Relaxed structures from a DFT study of these cases:
- bulk tetragonal (P4mm) PbZr0.5Ti0.5O3; ordered alloy, stress-free
- bulk bcc Cr; stress-free
- a shorted capacitor of tetragonal (P4mm) PbZr0.5Ti0.5O3 (001) between Cr(001) electrodes; 16 cation planes thick, ending in (Zr,Ti)O2 below and PbO above, ordered alloy, bcc Cr strained to fit the film, abrupt single-domain model

They can include metastable forms, forms that only their symmetry keeps from distorting, and reference structures, such as a clean host or a free molecule. Many lattices were held, and may come from another functional. Learned potentials proposed many of the starting structures, and made any amorphous part.

A periodic stack of film and electrode (28 Cr, 48 O, 16 Pb, 8 Ti and 8 Zr atoms), relaxed in r2SCAN+rVV10 with its third lattice vector free, with forces of up to 0.12 eV/Å left:
108
Lattice="5.6398 0 0 0 5.6398 0 1.4099 1.4099 44.6919" pbc="T T T"
O 1.363 1.458 1.544
O 4.293 1.473 1.549
O 1.381 4.201 1.54
O 4.277 4.183 1.544
Ti 5.681 2.862 1.925
Zr 2.844 5.664 1.879
O 5.706 2.886 3.679
O 2.886 5.706 3.861
Pb 2.886 2.886 4.25
Pb 5.706 5.706 4.25
O 1.428 1.525 5.806
O 4.345 1.525 5.805
O 1.428 4.248 5.807
O 4.345 4.248 5.806
Zr 2.886 5.706 6.133
Ti 5.706 2.886 6.191
O 5.706 2.886 7.944
O 2.886 5.706 8.119
Pb 2.886 2.886 8.51
Pb 5.706 5.706 8.51
O 1.428 1.525 10.065
O 4.345 1.525 10.065
O 1.428 4.248 10.065
O 4.345 4.248 10.065
Zr 2.886 5.706 10.39
Ti 5.706 2.886 10.45
O 5.706 2.886 12.203
O 2.886 5.706 12.375
Pb 2.886 2.886 12.767
Pb 5.706 5.706 12.767
O 1.428 1.525 14.321
O 4.345 1.525 14.321
O 1.428 4.248 14.32
O 4.345 4.248 14.321
Zr 2.886 5.706 14.647
Ti 5.706 2.886 14.704
O 5.706 2.886 16.457
O 2.886 5.706 16.632
Pb 2.886 2.886 17.023
Pb 5.706 5.706 17.023
O 1.428 1.525 18.578
O 4.345 1.525 18.578
O 1.428 4.248 18.577
O 4.345 4.248 18.578
Zr 2.886 5.706 18.904
Ti 5.706 2.886 18.962
O 5.706 2.886 20.714
O 2.886 5.706 20.89
Pb 2.886 2.886 21.276
Pb 5.706 5.706 21.276
O 1.428 1.525 22.828
O 4.345 1.525 22.825
O 1.428 4.248 22.832
O 4.345 4.248 22.828
Ti 5.706 2.886 23.211
Zr 2.886 5.706 23.159
O 5.722 2.902 24.962
O 2.936 5.756 25.149
Pb 2.921 2.907 25.485
Pb 5.727 5.741 25.485
O 1.506 1.609 27.009
O 1.474 4.294 27.007
O 4.429 4.326 27.009
O 4.397 1.577 27.05
Ti 5.758 2.939 27.443
Zr 2.928 5.748 27.401
O 5.718 2.899 29.284
Pb 3.128 3.146 29.482
O 2.862 5.682 29.473
Pb 5.966 5.947 29.482
Cr 5.707 2.887 31.435
Cr 2.873 5.693 31.448
Cr 2.507 2.495 31.887
Cr 5.315 5.327 31.887
Cr 1.186 1.188 33.049
Cr 4.008 4.006 33.049
Cr 4.04 1.22 33.102
Cr 1.216 4.036 33.086
Cr 2.63 2.628 34.509
Cr 5.456 2.636 34.458
Cr 5.448 5.45 34.509
Cr 2.634 5.454 34.461
Cr 1.233 1.235 35.886
Cr 4.054 1.234 35.914
Cr 1.235 4.054 35.902
Cr 4.055 4.053 35.886
Cr 2.65 2.644 37.298
Cr 5.469 2.649 37.279
Cr 2.651 5.471 37.27
Cr 5.463 5.47 37.298
Cr 1.247 1.236 38.716
Cr 1.257 4.077 38.713
Cr 4.056 4.066 38.716
Cr 4.074 1.254 38.775
Cr 2.499 2.567 40.072
Cr 5.639 2.819 40.078
Cr 5.387 5.318 40.072
Cr 2.769 5.589 40.056
O 2.623 2.717 41.943
O 5.537 5.443 41.943
O 5.597 2.777 41.953
O 2.686 5.506 41.953
Zr 4.164 1.344 42.313
Ti 1.358 4.178 42.346
O 6.985 4.166 44.123
O 4.215 7.035 44.288
Pb 1.439 1.495 44.675
Pb 4.315 4.258 44.675

A periodic stack of film and electrode (28 Cr, 48 O, 16 Pb, 8 Ti and 8 Zr atoms), relaxed in r2SCAN+rVV10 with its third lattice vector free:
108
Lattice="5.6398 0 0 0 5.6398 0 1.4099 1.4099 44.1722" pbc="T T T"
O 1.364 1.455 1.491
O 4.282 1.463 1.49
O 1.372 4.192 1.493
O 4.274 4.184 1.491
Zr 2.832 5.651 1.824
Ti 5.654 2.835 1.873
O 5.649 2.83 3.626
O 2.829 5.649 3.791
Pb 2.834 2.833 4.187
Pb 5.653 5.654 4.187
O 1.371 1.468 5.739
O 4.288 1.468 5.739
O 1.371 4.191 5.739
O 4.288 4.191 5.739
Ti 5.649 2.829 6.122
Zr 2.829 5.649 6.069
O 5.649 2.829 7.876
O 2.829 5.649 8.05
Pb 2.829 2.829 8.44
Pb 5.649 5.649 8.44
O 1.371 1.468 9.994
O 4.288 1.468 9.994
O 1.371 4.191 9.994
O 4.288 4.191 9.994
Zr 2.829 5.649 10.321
Ti 5.649 2.829 10.378
O 5.649 2.829 12.132
O 2.829 5.649 12.306
Pb 2.829 2.829 12.695
Pb 5.649 5.649 12.695
O 1.371 1.468 14.251
O 4.288 1.468 14.251
O 1.371 4.191 14.25
O 4.288 4.191 14.251
Ti 5.649 2.829 14.635
Zr 2.829 5.649 14.576
O 5.649 2.829 16.388
O 2.829 5.649 16.562
Pb 2.829 2.829 16.951
Pb 5.649 5.649 16.951
O 1.371 1.468 18.507
O 4.288 1.468 18.506
O 1.371 4.191 18.507
O 4.288 4.191 18.507
Zr 2.829 5.649 18.83
Ti 5.649 2.829 18.89
O 5.649 2.829 20.644
O 2.829 5.649 20.817
Pb 2.829 2.829 21.205
Pb 5.649 5.649 21.205
O 1.371 1.468 22.762
O 4.288 1.468 22.762
O 1.371 4.191 22.762
O 4.288 4.191 22.762
Ti 5.649 2.829 23.147
Zr 2.829 5.649 23.08
O 5.649 2.829 24.901
O 2.829 5.649 25.071
Pb 2.829 2.829 25.464
Pb 5.649 5.649 25.464
O 1.365 1.47 27.025
O 4.289 1.469 27.025
O 1.363 4.183 27.025
O 4.29 4.185 27.025
Zr 2.825 5.645 27.32
Ti 5.645 2.825 27.421
O 5.643 2.823 29.198
O 2.82 5.64 29.297
Pb 2.807 2.808 29.734
Pb 5.628 5.627 29.734
O 1.354 1.446 31.313
O 4.266 1.446 31.311
O 1.354 4.174 31.312
O 4.265 4.174 31.313
Zr 2.81 5.63 31.52
Ti 5.63 2.81 31.567
Cr 1.34 1.447 33.316
Cr 4.271 1.451 33.319
Cr 1.346 4.166 33.322
Cr 4.267 4.16 33.316
Cr 2.802 2.802 34.612
Cr 5.623 2.803 34.626
Cr 2.802 5.622 34.617
Cr 5.622 5.622 34.612
Cr 1.395 1.386 36.061
Cr 4.209 1.39 36.076
Cr 1.393 4.213 36.077
Cr 4.206 4.215 36.061
Cr 2.798 2.798 37.469
Cr 5.618 2.798 37.476
Cr 2.798 5.618 37.477
Cr 5.618 5.618 37.469
Cr 1.385 1.387 38.844
Cr 4.207 4.205 38.844
Cr 4.207 1.387 38.876
Cr 1.386 4.206 38.873
Cr 2.799 2.796 40.317
Cr 5.617 2.797 40.328
Cr 2.799 5.618 40.322
Cr 5.616 5.619 40.317
Cr 1.38 1.379 41.48
Cr 4.199 4.2 41.48
Cr 4.219 1.399 41.897
Cr 1.387 4.207 41.872
O 4.223 1.403 43.633
O 1.398 4.218 43.564
Pb 1.438 1.45 44.137
Pb 4.27 4.258 44.137
